Computed values

bare W(110) surface, tris(acetylacetonato)ruthenium adsorbed, 1.48 nm² cell by r2SCAN+rVV10 (remark: crowded by its periodic images; the adsorbed molecule has a nearly broken bond) → minimum O(molecule)–W(surface) distance 1.99 Å, minimum Ru(molecule)–W(surface) distance 2.65 Å, minimum C(molecule)–W(surface) distance 2.25 Å, maximum fractional increase in the molecule's Ru-O bond length upon adsorption 110 %, net molecular charge in the adsorbed state (Bader partitioning) -3.24 e